Calculated properties

a collision-limit estimate on r2SCAN-D4//PBE0-D3(BJ) predicts that the gas-phase reaction SiMe3(NHtBu) → SiMe3 + NHtBu (remark: not checked against measurements) has an upper bound on log10(k∞/s⁻¹) at 200 °C of -23.3, an upper bound on log10(k∞/s⁻¹) at 300 °C of -15.7 and an upper bound on log10(k∞/s⁻¹) at 400 °C of -10.4.
DFT-r2SCAN gives an O atom (bonded to 1 In, 1 Ga and 1 Zn; to 2 In and 1 Zn without the defect; 2.55 Å from the defect) at interstitial H (charge -1; as H on metal; nearest metals In at 1.8 Å, In at 2.0 Å, Ga at 2.7 Å, Zn at 2.7 Å and Zn at 3.0 Å) in amorphous InGaZnO₄ (remark: such values missed their lab check; a learned potential made the glass; usually not the lowest form at this charge; includes a lasting rearrangement of the glass) a C_Q (e²qQ/h) of ¹⁷O of 2.15 MHz and an electric field gradient asymmetry parameter of 0.57.
a collision-limit estimate on r2SCAN-D4//PBE0-D3(BJ) gives the gas-phase reaction Zn(NMe2) → Zn + NMe2 (remark: not checked against measurements) an upper bound on log10(k∞/s⁻¹) at 200 °C of 10.2, an upper bound on log10(k∞/s⁻¹) at 300 °C of 11.1 and an upper bound on log10(k∞/s⁻¹) at 400 °C of 11.7.
HSE06 on r2SCAN geometries gives an O atom (bonded to 3 In at 2.05 to 2.07 Å) in amorphous In2O3 (defect-free, quenched sample 3) (remark: such values missed their lab check; a learned potential made the glass) a C_Q (e²qQ/h) of ¹⁷O of 3.90 MHz.
transition-state theory on optB88-vdW//r2SCAN+rVV10 gives the reaction N-H* + Hf(NMe2)4 → N-Hf(NMe2)3* + HNMe2 (Hf(NMe2)4 = tetrakis(dimethylamido)hafnium) on beta-Si₃N₄ (0001) with 6.0 OH and 6.0 NH groups per nm² (surface cell area 1.50 nm², p = 10 Pa) (remark: r2SCAN+rVV10 missed its lab check on sticking probabilities; an upper limit; from a constrained structure, not a true saddle; other bonds change too; the final products' energy is unknown; the product isn't quite the equation's; the slab has a lower form; with estimated vibrations) a log10 of the net turnover frequency in s⁻¹ at 150 °C, neglecting competing reactions of 2.2, a log10 of the net turnover frequency in s⁻¹ at 250 °C, neglecting competing reactions of 1.3, a log10 of the net turnover frequency in s⁻¹ at 350 °C, neglecting competing reactions of 0.6 and a log10 of the net turnover frequency in s⁻¹ at 450 °C, neglecting competing reactions of 0.2.
DD-RSH-CAM gives W on Li's site in ferroelectric LiTaO3 [R3c] a shortest W–O separation, defect charge +2 of 2.09 Å, a W displacement from the ideal lattice site, charge state +2 of 0.23 Å, a shortest W–O separation, defect charge +1 of 2.11 Å, a W displacement from the ideal lattice site, charge state +1 of 0.41 Å, a shortest W–O separation, defect charge -1 of 2.14 Å and a W displacement from the ideal lattice site, charge state -1 of 0.49 Å.
DFT-r2SCAN gives La substituting for Hf in a stack of amorphous HfO₂ sandwiched between TiN(001) electrodes, with 5.2 nm⁻² of excess O (site coordinated to 1 N and 7 O, 2.9 Å from the electrode's surface plane at interface 1, 8.6×10¹³ cm⁻²) (remark: one site in one model; includes a wider rearrangement of the stack; only its sign was checked against measurements) a shift in electron barrier height (positive if the EWF increases) of -0.15 eV.
r2SCAN ΔSCF predicts that the lithium-tin pair (Liᵢ–Sn_{Si}) in diamond cubic Si [Fd3̄m] (charge +1, atom: Si with 3 Si at 2.33 to 2.37 Å, 1 Li at 2.47 Å and 1 Sn at 2.58 Å, 2.5 Å from the defect) (remark: such values missed their lab check; one k-point can split like atoms by about 0.3 eV; the frozen core may make Si's shifts 10 to 20% too large) has a ΔBE(Si 2p) vs. defect-free bulk of 0.34 eV, an initial-state contribution to the Si 2p core-level shift relative to the perfect crystal of 0.41 eV and a final-state term of the Si 2p CLS (referenced to the defect-free bulk) of -0.07 eV.
optB88-vdW//rev-vdW-DF2 predicts that the reaction SiFI3* → SiFI2* + I* on Si-terminated hexagonal MoSi2(10-11) (remark: not checked against measurements; an adsorbate has partly split; the surface itself rearranges) has a reaction energy for separately adsorbed reactants and products of -1.30 eV.
HSE06-D3(BJ)//r2SCAN+rVV10 predicts that the reaction Hacac → acac* + H* (by O-H scission; Hacac = acetylacetone (enol)) on a-HfO₂ (6.7 OH/nm²) (lateral cell area: 1.19 nm²) (remark: r2SCAN+rVV10 missed its lab check on barriers; one patch of a glass that a learned potential made) has an activation barrier relative to the adsorbed state of 0.29 eV and a transition-state energy relative to the separated reactants of -1.17 eV.
rev-vdW-DF2 gives Ru(EtCp)(dmpd) adsorbed on Ru(0001) precovered with 5.0 O per nm² (1.59 nm² cell, dmpd: 2,4-dimethylpentadienyl) a shortest H-Ru distance (adsorbate H, surface Ru) of 1.98 Å, a longest Ru–C bond in the adsorbed species of 2.23 Å and a longest C-C bond length in the adsorbate of 1.53 Å.
transition-state theory on r2SCAN+rVV10 predicts that the reaction O-H* + Ru(dmbd)(CO)3 → O-Ru(CO)3(dmbd·H)* (Ru(dmbd)(CO)3 = tricarbonyl(2,3-dimethylbutadiene)ruthenium) at a full inhibitor layer of (dimethylamino)trimethylsilane (bound by SiMe3(NMe2) + H* → SiC3H9* + C2H7N; 2.8 per nm²), less one molecule per cell, on a-SiO₂ (4.1 OH/nm²) (surface cell area 1.45 nm², p = 10 Pa) (remark: not checked against measurements; one patch of a glass that a learned potential made; the product can fall back, so it assumes a further step that takes 1 s; the slab has a lower form; with estimated vibrations) has a log10 of the net turnover frequency in s⁻¹ at 150 °C, neglecting competing reactions of -22.5, a log10 of the net turnover frequency in s⁻¹ at 250 °C, neglecting competing reactions of -20.3 and a log10 of the net turnover frequency in s⁻¹ at 350 °C, neglecting competing reactions of -19.7.